{"compound": "GaEt3 adsorbed on bare Si(100), with buckled dimers (p(2×2))", "system": "molecularly adsorbed at 0.85 per nm²", "method": "r2SCAN+rVV10", "remark": "this method missed its lab check; at best metastable, as a reacted form is lower in r2SCAN+rVV10", "adsorption energy (negative if bound) [eV]": -1.38}
{"compound": "Me2S2 adsorbed on α-cristobalite SiO2(101) with 4.9 single silanols per nm²", "system": "molecularly adsorbed at 0.61 per nm²", "method": "ωB97M-V//r2SCAN+rVV10", "remark": "the same calculation in r2SCAN+rVV10 missed its lab check", "adsorption energy (negative if bound) [eV]": -0.55}
{"compound": "aniline adsorbed on bare α-Al2O3(0001)", "system": "molecularly adsorbed at 0.73 per nm²", "method": "RPBE-D3//r2SCAN+rVV10", "adsorption energy (negative if bound) [eV]": -1.97}
{"compound": "MeSH adsorbed on amorphous HfO2 with 6.7 OH per nm²", "system": "molecularly adsorbed at 0.84 per nm²", "method": "RPBE-D3//r2SCAN+rVV10", "remark": "not checked against measurements; one small patch, and a learned potential made the glass", "adsorption energy (negative if bound) [eV]": -0.79}